At the harmonic transition-state theory on r2SCAN+rVV10//rev-vdW-DF2 level, the reaction CH3CH(CH3)OH* → CH3CH(CH3)O* + H* on Ru(0001) precovered with 1.3 PhEt per nm² (1.59 nm² cell, PhEt: ethylbenzene) (remark: the same calculation in rev-vdW-DF2 missed its lab check on clean surfaces' barriers; may be too fast, as any rise to the separated fragments isn't counted) shows a log10 of the rate constant of the forward reaction in s⁻¹ at 200 °C of 8.7, a log10 of the rate constant of the forward reaction in s⁻¹ at 300 °C of 9.4 and a log10 of the rate constant of the forward reaction in s⁻¹ at 400 °C of 10.0.
According to harmonic transition-state theory on optB88-vdW//rev-vdW-DF2, loss of one Cl from adsorbed SiCl2OC(CH3)(CHC(CH3)(O)) to adsorbed SiClOC(CH3)(CHC(CH3)(O)) plus adsorbed Cl on Sc/Si-terminated ScSi(010) in the c < a < b setting (remark: the same calculation in rev-vdW-DF2 missed its lab check on barriers) has a log10 of the rate constant of the forward reaction in s⁻¹ at 200 °C of 12.0, a log10 of the rate constant of the forward reaction in s⁻¹ at 300 °C of 12.2, a log10 of the rate constant of the forward reaction in s⁻¹ at 400 °C of 12.3 and a log₁₀(k_−1/s⁻¹), reverse step, per site with θ = 1 for each reacting adsorbate, T = 300 °C of 2.0.
According to harmonic transition-state theory on r2SCAN+rVV10//rev-vdW-DF2, the reaction Si3H8* → SiH3SiH2SiH2* + H* on Si-terminated tetragonal MoSi2(112) precovered with 3.6 (Cp) per nm² (cell cross-section 1.65 nm^2) (remark: the same calculation in rev-vdW-DF2 missed its lab check on clean surfaces' barriers; the layer rearranges into a higher form than its reference, and a lower one may exist; the search may have missed a lower arrangement of the layer) has a log10 of the rate constant of the forward reaction in s⁻¹ at 200 °C of 1.1, a log10 of the rate constant of the forward reaction in s⁻¹ at 300 °C of 3.0, a log10 of the rate constant of the forward reaction in s⁻¹ at 400 °C of 4.3, a log₁₀(k_−1/s⁻¹), reverse step, per site with θ = 1 for each reacting adsorbate, T = 300 °C of 2.9 and a decadic logarithm of the reactive sticking coefficient at 300 °C in the absence of blocking by the layer of -10.6.
At the harmonic transition-state theory on rev-vdW-DF2 level, the elementary step CH3OH* + Cl* ⟶ CH3O* + HCl* on Cl-precovered Mo(110) at 5.3 Cl per nm² (cell cross-section 1.12 nm^2) (remark: this method missed its lab check on clean surfaces' barriers; the layer rearranges into a higher form than its reference, and a lower one may exist) shows a lg(kf/s⁻¹) at 200 °C, site-normalised, unit coverages of 5.0, a lg(kf/s⁻¹) at 300 °C, site-normalised, unit coverages of 6.5 and a lg(kf/s⁻¹) at 400 °C, site-normalised, unit coverages of 7.5.
At the harmonic transition-state theory on RPBE//rev-vdW-DF2 level, the reaction Ir(MeCp)(cod)* → Ir(cyclo[CCH2CH2CHCHCH2CH2CH])(MeCp)* + H* on Ir(111) precovered with 3.7 N per nm² (1.61 nm² cell, cod: 1,5-cyclooctadiene) (remark: the reactant is unbound in this method, so this means little) shows a log10 of the rate constant of the forward reaction in s⁻¹ at 200 °C of 1.9, a log10 of the rate constant of the forward reaction in s⁻¹ at 300 °C of 3.8 and a log10 of the rate constant of the forward reaction in s⁻¹ at 400 °C of 5.2.
According to harmonic transition-state theory on RPBE//rev-vdW-DF2, the reaction cyclo[CCHCHCHCH]* → CHCHCHCHC* on Pt(111) has a log10 of the rate constant of the forward reaction in s⁻¹ at 200 °C of 1.0, a log10 of the rate constant of the forward reaction in s⁻¹ at 300 °C of 3.2, a log10 of the rate constant of the forward reaction in s⁻¹ at 400 °C of 4.7 and a decadic logarithm of the backward rate coefficient in s⁻¹ at 300 °C of -0.9.
At the harmonic transition-state theory on RPBE//rev-vdW-DF2 level, MoO2Cl2* → MoO2Cl* + Cl* on O-precovered, Si-terminated Mo3Si(110) (11.8 O/nm²) (cell cross-section 1.35 nm^2) (remark: the surface itself rearranges; the layer rearranges into a higher form than its reference, and a lower one may exist; it may split as it lands; the layer has a lower arrangement that the search missed; the reactant is unbound in this method, so this means little) shows a log10 of the rate constant of the forward reaction in s⁻¹ at 200 °C of 4.3, a log10 of the rate constant of the forward reaction in s⁻¹ at 300 °C of 5.7 and a log10 of the rate constant of the forward reaction in s⁻¹ at 400 °C of 6.6.
According to harmonic transition-state theory on optB88-vdW//rev-vdW-DF2, the reaction HfCp2(NH)Cl2* → Hf(HCl)Cp2NCl* on Hf/N-terminated HfN(100) (remark: the same calculation in rev-vdW-DF2 missed its lab check on barriers; the path's real top is probably higher; probably too high; only an estimate, as no saddle converged) has a log10 of the rate constant of the forward reaction in s⁻¹ at 200 °C of -18.2, a log10 of the rate constant of the forward reaction in s⁻¹ at 300 °C of -12.4, a log10 of the rate constant of the forward reaction in s⁻¹ at 400 °C of -8.4 and a decadic logarithm of the backward rate coefficient in s⁻¹ at 300 °C of 8.7.
At the harmonic transition-state theory on r2SCAN+rVV10//rev-vdW-DF2 level, the surface step Al(CH3)2* + CuCl* → Al(CH3)2Cl* + Cu* on the Al/Cu-terminated (101) surface of θ-CuAl2 (remark: the same calculation in rev-vdW-DF2 missed its lab check on barriers; the saddle is only one stage's, and another may be higher; DFT didn't follow the whole path) shows a lg(kf/s⁻¹) at 200 °C, site-normalised, unit coverages of 11.7, a lg(kf/s⁻¹) at 300 °C, site-normalised, unit coverages of 11.7, a lg(kf/s⁻¹) at 400 °C, site-normalised, unit coverages of 11.6 and a log₁₀(k_−1/s⁻¹), reverse step, per site with θ = 1 for each reacting adsorbate, T = 300 °C of 10.2.
According to harmonic transition-state theory on RPBE//rev-vdW-DF2, the reaction Ni(tmeda)Cl2* → NiCl2* + tmeda* on Al/Ni-terminated NiAl(110) precovered with 11.0 H per nm² (1.64 nm² cell, tmeda: tetramethylethylenediamine) (remark: only an estimate, as no saddle converged; may be too fast, as any rise to the separated fragments isn't counted; may be bound too weakly, as this method favours another spin) has a log10 of the rate constant of the forward reaction in s⁻¹ at 200 °C of 6.8, a log10 of the rate constant of the forward reaction in s⁻¹ at 300 °C of 7.9 and a log10 of the rate constant of the forward reaction in s⁻¹ at 400 °C of 8.7.
At the harmonic transition-state theory on r2SCAN+rVV10//rev-vdW-DF2 level, the reaction CH2NCH2* → CH2NCH* + H* on Al/Cu-terminated η2-CuAl(001) (axes b < c < a) (remark: the same calculation in rev-vdW-DF2 missed its lab check on barriers; only an estimate, as no saddle converged) shows a log10 of the rate constant of the forward reaction in s⁻¹ at 200 °C of 4.4, a log10 of the rate constant of the forward reaction in s⁻¹ at 300 °C of 5.9, a log10 of the rate constant of the forward reaction in s⁻¹ at 400 °C of 7.0 and a log₁₀(k_−1/s⁻¹), reverse step, per site with θ = 1 for each reacting adsorbate, T = 300 °C of 9.8.
At the harmonic transition-state theory on rev-vdW-DF2 level, the reaction Al(CH3)Cl2* → AlCl2* + CH3* on Al-terminated D023-ZrAl3(110) (remark: this method missed its lab check on barriers) shows a log10 of the rate constant of the forward reaction in s⁻¹ at 200 °C of 8.9, a log10 of the rate constant of the forward reaction in s⁻¹ at 300 °C of 9.5, a log10 of the rate constant of the forward reaction in s⁻¹ at 400 °C of 9.9, a log₁₀(k_−1/s⁻¹), reverse step, per site with θ = 1 for each reacting adsorbate, T = 300 °C of 11.7 and a log10 of the reactive sticking coefficient at 300 °C of 0.0.
At the harmonic transition-state theory on r2SCAN+rVV10//rev-vdW-DF2 level, the reaction Al(CH3)3* → Al(CH3)2* + CH3* on Al/Rh-terminated RhAl(110) precovered with 3.0 CH2CHCH2 per nm² (1.01 nm² cell) (remark: the same calculation in rev-vdW-DF2 missed its lab check on clean surfaces' barriers; the barrier may be too high, as the path starts above the reactants' lowest state; the saddle has no imaginary mode on a rigid slab; the layer rearranges into a higher form than its reference, and a lower one may exist) shows a log10 of the rate constant of the forward reaction in s⁻¹ at 200 °C of 3.9, a log10 of the rate constant of the forward reaction in s⁻¹ at 300 °C of 5.6, a log10 of the rate constant of the forward reaction in s⁻¹ at 400 °C of 6.7, a log₁₀(k_−1/s⁻¹), reverse step, per site with θ = 1 for each reacting adsorbate, T = 300 °C of 0.2 and a decadic logarithm of the reactive sticking coefficient at 300 °C in the absence of blocking by the layer of -1.8.
According to harmonic transition-state theory on rev-vdW-DF2, H abstraction from CH3CH2OH* forming CH3CHOH* and H* on Rh(111) functionalized with 1.9 acac per nm² (1.57 nm² cell, acac: acetylacetonate) (remark: this method missed its lab check on clean surfaces' barriers) has a log10 of the rate constant of the forward reaction in s⁻¹ at 200 °C of 5.3, a log10 of the rate constant of the forward reaction in s⁻¹ at 300 °C of 6.6, a log10 of the rate constant of the forward reaction in s⁻¹ at 400 °C of 7.5 and a log₁₀(k_−1/s⁻¹), reverse step, per site with θ = 1 for each reacting adsorbate, T = 300 °C of 8.1.
At the harmonic transition-state theory on rev-vdW-DF2 level, the reaction Al(CH3)2Cl* → Al(CH3)2* + Cl* on Al-terminated γ-TiAl(110) precovered with 3.7 CH3CH(CH3)O per nm² (cell cross-section 1.37 nm^2) (remark: this method missed its lab check on clean surfaces' barriers; an adsorbed state may be short-lived; the layer rearranges into a higher form than its reference, and a lower one may exist; the search may have missed a lower arrangement of the layer; no saddle, as the path falls straight to the products; may be too fast, as any rise to the separated fragments isn't counted) shows a log10 of the rate constant of the forward reaction in s⁻¹ at 200 °C of 6.8, a log10 of the rate constant of the forward reaction in s⁻¹ at 300 °C of 7.3 and a log10 of the rate constant of the forward reaction in s⁻¹ at 400 °C of 7.6.
At the harmonic transition-state theory on RPBE//rev-vdW-DF2 level, SiH2I2* ⟶ SiHI2* + H* on a 8.9 nm⁻² Cl-precovered, Si-terminated IrSi(011) surface (b < a < c) (cell cross-section 1.57 nm^2) (remark: it may split as it lands; only an estimate, as no saddle converged; the reactant is unbound in this method, so this means little) shows a log10 of the rate constant of the forward reaction in s⁻¹ at 200 °C of -12.7, a log10 of the rate constant of the forward reaction in s⁻¹ at 300 °C of -8.5 and a log10 of the rate constant of the forward reaction in s⁻¹ at 400 °C of -5.5.